Simulation summary

According to HSE06 on r2SCAN geometries, an O atom (bonded to 1 In, 1 Ga and 1 Zn; 2.86 Å from the defect) at an O vacancy (charge 0; the missing O was bonded to 3 In; nearest metals In at 1.9 Å, In at 2.0 Å, In at 2.1 Å, Zn at 2.9 Å and Ga at 3.4 Å) in a-InGaZnO4 (cooling rate 3 K/ps) (remark: such values missed their lab check; a learned potential made the glass) has a quadrupole coupling C_Q of ¹⁷O of 4.95 MHz.